DFT (r2SCAN) predicts that MnNbO4 [Cmmm, orthorhombic] (remark: not the ground state) has a net spin moment of 0.7 Bohr magnetons per atom.
DFT-LDA predicts that CrMnO4 [Cmmm] (at 15 GPa) has a net spin moment of 0.1 Bohr magnetons per atom. In experiments on Mn0.5Cr0.5O2 (alloy, orthorhombically distorted rutile, CaCl2 type, Pnnm) at ambient pressure, the saturation moment per atom is 0.107 μB.
DFT (PBE) gives RuV2NbO8 [Cm] (+0.75% uniaxial strain along [001]) a net spin moment of 0.1 Bohr magnetons per atom.
SCAN predicts that MnFePt2 [P4/mmm, tetragonal] (cell parameters taken from MnFeNi2) has a net spin moment of 1.8 Bohr magnetons per atom.
DFT (PBE) gives MnFePtNi [Pmmm, orthorhombic] ((010) biaxial strain, ε = +3%) (remark: not the ground state) a net spin moment of 1.4 Bohr magnetons per atom.
PBE+D3(BJ) predicts that VNBr [P-3m1, trigonal] has a net spin moment of 0.1 Bohr magnetons per atom.
DFT (PBEsol) gives Nb4VSe8 [P63/mmc] (at 2 GPa) a net spin moment of 0.1 Bohr magnetons per atom.
r²SCAN+rVV10 predicts that VReS3Se [P3m1, trigonal] (cell parameters taken from SnReS3Se) has a net spin moment of 0.2 Bohr magnetons per atom.
DFT (PBE) gives Cu2RhCoAl4 [P4/mmm, tetragonal] a net spin moment of 0.1 Bohr magnetons per atom.
DFT (r2SCAN) predicts that LiAgNi2F6 [Cmcm, orthorhombic] has a net spin moment of 0.0 Bohr magnetons per atom.
vdW-DF-cx predicts that CuCo3PtNi3 [P-4m2, tetragonal] has a net spin moment of 0.9 Bohr magnetons per atom.
DFT-LDA predicts that VWMo2S8 [P-6m2, hexagonal] (cell parameters taken from TaWMo2S8) has a net spin moment of 0.0 Bohr magnetons per atom.